Crystal & Case & Method & Remark & Result \\
\hline
pristine (111) face of Cu$_{2}$O & ordered monolayer of the phosphonic acid C18H39O3P (R-PO(OH)2 → RPO3H* + H*, R = octadecyl, H* on a surface anion) & rev-vdW-DF2 & this kind of calculation missed its lab check; a non-stoichiometric surface may be more stable; at one density or more, not every molecule is bonded to the surface; at one density or more, protons moved, so the layer isn't quite the equation's product; at one density or more, includes a rearrangement of the surface & coverage Γ with the lowest energy per adsorbed molecule (3.23 or 4.84) 3.23 molecules/nm² \\
bare Cu(111) surface & ordered monolayer of the thiol C12H10S (R-SH → RS* + ½ H2, R = biphenyl-4-yl) & r²SCAN+rVV10 on rev-vdW-DF2 geometries & this kind of calculation missed its lab check; without the metal adatoms that real thiolates bind & SAM packing density with the lowest energy per adsorbate (3.64 vs 4.55 vs 5.21) 3.64 molecules/nm² \\
bare Co(0001) & ordered monolayer of the thiol C12H23F3S (R-SH → RS* + ½ H2, R = 12,12,12-trifluorododecyl) & BEEF-vdW on rev-vdW-DF2 geometries & this kind of calculation missed its lab check & SAM packing density with the lowest energy per adsorbate (3.17 vs 3.81 vs 4.76) 3.17 molecules/nm² \\
bare Ru(0001) surface & ordered monolayer of the carboxylic acid C3H6O2 (R-COOH → RCOO* + ½ H2, R = ethyl) & rev-vdW-DF2 & this kind of calculation missed its lab check & SAM packing density with the lowest energy per adsorbate (3.97 vs 4.54 vs 5.29) 4.54 molecules/nm² \\
bare Au(111) surface & ordered monolayer of the thiol C4H10S (R-SH → RS* + ½ H2, R = butyl) & rev-vdW-DF2 & this kind of calculation missed its lab check; without the metal adatoms that real thiolates bind; without the herringbone reconstruction & SAM packing density with the lowest energy per adsorbate (3.92 vs 4.58 vs 5.49) 4.58 molecules/nm² \\
pristine (100) face of TiN & ordered monolayer of the sulfonic acid C12H26O3S (R-SO3H → RSO3* + ½ H2, R = dodecyl) & optB88-vdW on rev-vdW-DF2 geometries & this kind of calculation missed its lab check & SAM packing density with the lowest energy per adsorbate (3.2 vs 3.74 vs 4.48) 3.20 molecules/nm² \\
bare wurtzite ZnO(10-10) & ordered monolayer of the thiol C8H18S (R-SH → RS* + H*, R = octyl, H* on a surface anion) & r²SCAN+rVV10 on rev-vdW-DF2 geometries & this kind of calculation missed its lab check & SAM packing density with the lowest energy per adsorbate (2.98 vs 3.98 vs 4.47) 2.98 molecules/nm² \\
bare ($\bar{1}$11) surface of the monoclinic polymorph of ZrO$_{2}$ & ordered monolayer of the phosphonic acid C18H39O3P (R-PO(OH)2 → RPO3H* + H*, R = octadecyl, H* on a surface anion) & r²SCAN+rVV10 on rev-vdW-DF2 geometries & this kind of calculation missed its lab check; at one density or more, a proton has passed between the heads, so the equation gives their average form; at one density or more, protons moved, so the layer isn't quite the equation's product & coverage Γ with the lowest energy per adsorbed molecule (2.25 or 4.51) 2.25 molecules/nm² \\
bare (001) surface of the monoclinic polymorph of HfO$_{2}$ & ordered monolayer of the thiol C11H24S (R-SH → RS* + H*, R = undecyl, H* on a surface anion) & r²SCAN+rVV10 on rev-vdW-DF2 geometries & this kind of calculation missed its lab check; at one density or more, includes a rearrangement of the surface & coverage Γ with the lowest energy per adsorbed molecule (2.53 or 3.79) 3.79 molecules/nm² \\
Si(111):H (1 H per topmost Si) & ordered monolayer of the alkene C10H20 (Si-H* + R-CH=CH2 → Si-CH2CH2R*, R = octyl) & r²SCAN+rVV10 on rev-vdW-DF2 geometries & this kind of calculation missed its lab check & SAM packing density with the lowest energy per adsorbate (3.13 vs 3.91 vs 5.21) 3.91 molecules/nm² \\
bare W(110) surface & ordered monolayer of the thiol C8H18S (R-SH → RS* + ½ H2, R = octyl) & optB88-vdW on rev-vdW-DF2 geometries & this kind of calculation missed its lab check & SAM packing density with the lowest energy per adsorbate (3.54 vs 4.04 vs 4.72) 4.04 molecules/nm² \\
bare monoclinic WO3(001) & ordered monolayer of the thiol C10H5F17S (R-SH → RS* + H*, R = 1H,1H,2H,2H-perfluorodecyl, H* on a surface anion) & BEEF-vdW on rev-vdW-DF2 geometries & this kind of calculation missed its lab check; at one density or more, protons moved, so the layer isn't quite the equation's product & coverage Γ with the lowest energy per adsorbed molecule (1.84 or 3.69) 3.69 molecules/nm² \\
bare Mo(110) surface & ordered monolayer of the carboxylic acid C19H38O2 (R-COOH → RCOO* + ½ H2, R = octadecyl) & r²SCAN+rVV10 on rev-vdW-DF2 geometries & this kind of calculation missed its lab check; at one density or more, a carboxylate has bent over, and binds through its carbon too & SAM packing density with the lowest energy per adsorbate (3.58 vs 4.09 vs 4.77) 3.58 molecules/nm² \\
pristine α-Al$_{2}$O$_{3}$(0001) & ordered monolayer of the phosphonic acid C4H11O3P (R-PO(OH)2 → RPO3H* + H*, R = butyl, H* on a surface anion) & optB88-vdW on rev-vdW-DF2 geometries & this kind of calculation missed its lab check; at one density or more, protons moved, so the layer isn't quite the equation's product; at one density or more, includes a rearrangement of the surface & SAM packing density with the lowest energy per adsorbate (2.56 vs 3.41 vs 5.11) 2.56 molecules/nm² \\
β-Si3N4(0001) with 6.0 OH and 6.0 NH per nm² & ordered monolayer of the silanetriol C4H12O3Si (O-H* + R-Si(OH)3 → O-Si(OH)2R* + H2O, R = butyl) & r²SCAN+rVV10 on rev-vdW-DF2 geometries & this kind of calculation missed its lab check; the silanes aren't cross-linked & coverage Γ with the lowest energy per adsorbed molecule (2 or 4) 2.00 molecules/nm² \\
bare anatase TiO2(101) & ordered monolayer of the sulfonic acid C12H26O3S (R-SO3H → RSO3* + H*, R = dodecyl, H* on a surface anion) & r²SCAN+rVV10 on rev-vdW-DF2 geometries & this kind of calculation missed its lab check & SAM packing density with the lowest energy per adsorbate (2.58 vs 3.45 vs 5.17) 2.58 molecules/nm² \\
bare Ir(111) surface & ordered monolayer of the thiol C18H38S (R-SH → RS* + ½ H2, R = octadecyl) & rev-vdW-DF2 & this kind of calculation missed its lab check & SAM packing density with the lowest energy per adsorbate (3.93 vs 4.49 vs 5.24) 3.93 molecules/nm² \\
bare Ag(111) surface & ordered monolayer of the carboxylic acid C9H18O2 (R-COOH → RCOO* + ½ H2, R = octyl) & optB88-vdW on rev-vdW-DF2 geometries & this kind of calculation missed its lab check & SAM packing density with the lowest energy per adsorbate (3.97 vs 4.63 vs 5.56) 5.56 molecules/nm² \\